DFT results

Calculations on a Ga atom (bonded to 4 O; 3.23 Å from the defect) at an O vacancy holding one H (charge -1; as H on metal; the missing O was bonded to 2 In and 2 Zn; nearest metals Zn at 1.7 Å, Zn at 1.9 Å, In at 2.7 Å, In at 2.7 Å and Ga at 3.2 Å) in a-InGaZnO4 (cooling rate 270 K/ps) with r2SCAN (remark: not checked against measurements; a learned potential made the glass; metals trap two of the electrons, and in HSE06 such forms are almost never as stable as charge +1; includes a lasting rearrangement of the glass; without the cell's charged background, about 0.2 eV higher per unit of positive charge; with the core hole its sign may differ) yield a Ga 1s binding energy shift in the initial-state approximation, relative to the Ga mean in the pristine film of -0.20 eV and a Ga 1s BE shift (initial state only, same atom, defective minus pristine) of 0.02 eV.
With r2SCAN, we obtain for a Ga atom (bonded to 4 O; 3.18 Å from the defect) at interstitial H (charge -1; as a hydroxyl; nearest metals In at 2.6 Å, In at 2.7 Å, In at 2.9 Å, In at 2.9 Å and Ga at 3.2 Å) in amorphous In-Ga-Zn-O (In:Ga:Zn = 3:2:1) (remark: not checked against measurements; a learned potential made the glass; it may ionize in a larger cell; metals trap two of the electrons, and in HSE06 such forms are almost never as stable as charge +1; without the cell's charged background, about 0.2 eV higher per unit of positive charge; with the core hole its sign may differ) a Ga 1s binding energy shift in the initial-state approximation, relative to the Ga mean in the pristine film of 0.24 eV and a Ga 1s BE shift (initial state only, same atom, defective minus pristine) of -0.10 eV.
With r2SCAN, we obtain for a Ga atom (bonded to 4 O; 3.94 Å from the defect) at an O vacancy holding two H (charge 0; as two H on metals; the missing O was bonded to 2 Ga and 1 Zn; nearest metals Ga at 1.8 Å, Zn at 1.9 Å, Ga at 2.2 Å, Zn at 3.2 Å and Ga at 3.2 Å) in non-crystalline Ga-Zn oxide of metal composition Ga:Zn = 1:1 (remark: not checked against measurements; a learned potential made the glass; with the core hole its sign may differ) a Ga 1s binding energy shift in the initial-state approximation, relative to the Ga mean in the pristine film of 0.34 eV and a Ga 1s BE shift (initial state only, same atom, defective minus pristine) of 0.42 eV.
With r2SCAN, we obtain for a Ga atom (neighbours O at 1.89, 1.96, 2.04 and 2.07 Å; H at 1.52 Å; nearest metal Ga at 2.86 Å; 1.52 Å from the defect) at interstitial H (charge -1; as H on metal; nearest metals Ga at 1.5 Å, Ga at 2.9 Å, Ga at 2.9 Å, Ga at 3.0 Å and Ga at 3.3 Å) in amorphous Ga2O3 (remark: not checked against measurements; a learned potential made the glass; usually not the lowest form at this charge; without the cell's charged background, about 0.2 eV higher per unit of positive charge; with the core hole its sign may differ) a Ga 1s binding energy shift in the initial-state approximation, relative to the Ga mean in the pristine film of -0.72 eV and a Ga 1s BE shift (initial state only, same atom, defective minus pristine) of -0.92 eV.
Calculations on a Ga atom (bonded to 4 O; 3.58 Å from the defect) at interstitial H (charge +1; as a hydroxyl; nearest metals Zn at 2.5 Å, In at 2.7 Å, Zn at 2.8 Å, Ga at 3.0 Å and Zn at 3.0 Å) in amorphous In-Ga-Zn oxide (In:Ga:Zn = 1:3:2) with r2SCAN (remark: not checked against measurements; a learned potential made the glass; without the cell's charged background, about 0.2 eV higher per unit of positive charge; with the core hole its sign may differ) yield a Ga 1s binding energy shift in the initial-state approximation, relative to the Ga mean in the pristine film of -0.20 eV and a Ga 1s BE shift (initial state only, same atom, defective minus pristine) of 0.01 eV.
With r2SCAN, we obtain for a Ga atom (neighbours O at 1.79, 1.87 and 1.87 Å; H at 1.60 Å; nearest metal In at 3.04 Å; 1.6 Å from the defect) at an O vacancy holding one H (charge +1; as H on metal; the missing O was bonded to 2 In and 1 Ga; nearest metals Ga at 1.7 Å, In at 2.1 Å, In at 3.3 Å, In at 3.5 Å and Ga at 3.6 Å) in amorphous In-Ga-Zn-O (In:Ga:Zn = 2:3:1) (remark: not checked against measurements; a learned potential made the glass; without the cell's charged background, about 0.2 eV higher per unit of positive charge; with the core hole its sign may differ) a Ga 1s binding energy shift in the initial-state approximation, relative to the Ga mean in the pristine film of 0.31 eV and a Ga 1s BE shift (initial state only, same atom, defective minus pristine) of 0.56 eV.
With r2SCAN, we obtain for a Ga atom (bonded to 4 O; 3.45 Å from the defect) at an O vacancy holding two H (charge +2; as one H on metal and a hydroxyl; the missing O was bonded to 2 In and 2 Zn; nearest metals Zn at 1.8 Å, In at 2.1 Å, In at 2.4 Å, Zn at 3.0 Å and Ga at 3.4 Å) in amorphous In-Ga-Zn-O (In:Ga:Zn = 1:1:2) (remark: not checked against measurements; a learned potential made the glass; without the cell's charged background, about 0.2 eV higher per unit of positive charge; with the core hole its sign may differ) a Ga 1s binding energy shift in the initial-state approximation, relative to the Ga mean in the pristine film of 0.28 eV and a Ga 1s BE shift (initial state only, same atom, defective minus pristine) of 0.16 eV.
With r2SCAN, we obtain for a Ga atom (neighbours O at 1.81, 1.83 and 1.88 Å; H at 1.66 Å; nearest metal Ga at 3.04 Å; 1.66 Å from the defect) at an O vacancy holding one H (charge +1; as H on metal; the missing O was bonded to 2 In and 1 Ga; nearest metals Ga at 1.9 Å, In at 2.2 Å, In at 2.4 Å, Ga at 3.0 Å and Ga at 3.4 Å) in non-crystalline In-Ga oxide of metal composition In:Ga = 1:2 (remark: not checked against measurements; a learned potential made the glass; without the cell's charged background, about 0.2 eV higher per unit of positive charge; with the core hole its sign may differ) a Ga 1s binding energy shift in the initial-state approximation, relative to the Ga mean in the pristine film of 0.58 eV and a Ga 1s BE shift (initial state only, same atom, defective minus pristine) of 0.65 eV.